BaV$_{2}$F$_{12}$ [P1] | rVV10 (remark: doubtful) | hole effective mass (harmonic mean over directions): 7.151 m_e
In2Al4As3Sb3 [Cm], Ga substituting for Al (site 1 of 4), 4.17% Ga | HISS | calculated widest DOS gap near the Fermi level E$_{F}$: 1.449 eV | calculated ε(lowest unoccupied) − ε(highest occupied): 1.449 eV
Ti$_{2}$VIr$_{2}$CoAl$_{2}$ [P$\bar{4}$m2], Zn replacing Al (Zn$_{Al}$), 1 out of 8 | PBEsol | density of electronic states g(E) within roughly 0.4 eV on either side of the Fermi level: 0.497 states/eV per atom | spin polarization near E$_{F}$: -16.28 % | net spin magnetisation per cell: 13.81 μB | maximum spin magnetic moment on a single atom: 1.936 μB
CaMg$_{3}$Cu$_{3}$ [P6$_{3}$/m] | r2SCAN | cell volume per atom: 19.3 Å3/atom
TiRuIrSn [I-4m2], Bi substituting for Sn, 1 in 8 | AM05 (remark: doubtful: it includes the strain energy of another functional's geometry) | energy of substitution: 1.73 eV
Pt3Pd4Au [C2/m] | TM | density of electronic states g(E) within roughly 0.4 eV on either side of the Fermi level: 1.501 states/eV per atom
A15 Nb$_{3}$Te, Se replacing Te (Se$_{Te}$), doped with 6.25% selenium | r2SCAN | density of electronic states g(E) within roughly 0.4 eV on either side of the Fermi level: 0.517 states/eV per atom
MgLaPt$_{4}$Al$_{2}$ [R$\bar{3}$m] | PET-OMAD-S (machine-learned potential) | bulk modulus B: 124 GPa
CdZnO2 [P2], Ga substituting for Cd (site 2 of 2), 1 in 6 | LDA | energy of substitution: -1.47 eV
VMo$_{3}$ (010) [Immm], film 6.5 angstroms in thickness | r2SCAN | surface energy σ: 3.17 J/m2
CuZnAs [F-43m], (110) surface, 10.1 Å film | MS-PBEl | WF: 4.66 eV
Ag$_{4}$Al$_{3}$ [C2/m] | HSE06 (remark: doubtful: it includes the strain energy of another functional's geometry) | enthalpy of formation: -0.04 eV atom⁻¹
Cd4HgSSe4 [Imm2], neutral Se interstitial, 30-atom cell | HISS | calculated widest DOS gap near the Fermi level E$_{F}$: 1.563 eV | calculated ε(lowest unoccupied) − ε(highest occupied): 1.563 eV
Ti4Zr2C5 [C2/m] | PBEsol | density of electronic states g(E) within roughly 0.4 eV on either side of the Fermi level: 0.467 states/eV per atom
Mg$_{4}$HgPbSe$_{4}$Te$_{2}$ [Cm] | LDA (remark: doubtful: it includes the strain energy of another functional's geometry) | enthalpy of formation: -0.79 eV atom⁻¹
In$_{5}$Cl$_{3}$I$_{2}$ [C2/m] | HSE06 | enthalpy of formation: -0.71 eV atom⁻¹